BiSbS<sub>3</sub> (C2/m, #12), two-dimensional crystal, 2 layers by rev-vdW-DF2 -> EA 5.21 eV
InCl3, Y substituting for In in a sheet, 1 in 8 by r2SCAN -> EA 3.99 eV
SrYAuSe<sub>3</sub> (P2<sub>1</sub>/m, #11), (010) slab, 6.1 Å film by optB88-vdW -> EA 3.71 eV
GaAl2BP4 (P3m1), (11-20) surface, 7.4 Å film by HSE03 -> EA 3.76 eV
Sr<sub>3</sub>Si<sub>2</sub>As<sub>4</sub> (C2/c, #15), (001) slab, 6.2 Å film by LDA -> EA 3.10 eV
ZrSSe (Pmn2<sub>1</sub>, #31), two-dimensional crystal, 1 layer by r2SCAN+D3(BJ) -> EA 5.18 eV
MgCd2S3 (Cmc21), (100) surface, 18.4 Å film by r2SCAN+D3(BJ) -> EA 4.01 eV
PdF4, (100) film, about 12 Å thick, with Cl for the outermost F by HISS (remark: doubtful: this k-mesh is coarse for a metal) -> EA 8.15 eV
YFeF<sub>6</sub>, two-dimensional crystal by HSE06 -> EA 5.08 eV
RbCdGeAs2 (P-1), (010) surface, 15.6 Å film by HISS -> EA 2.45 eV
InGa<sub>3</sub>PSb<sub>3</sub> (P1, #1), (010) slab, 6.4 Å film by PBEsol -> EA 4.57 eV
Pt<sub>2</sub>Se<sub>3</sub>Te, two-dimensional crystal by r2SCAN+D3(BJ) -> EA 4.86 eV